First-principles data

- BaYON (Pca2₁): HSE06 calculated band gap 2.80 eV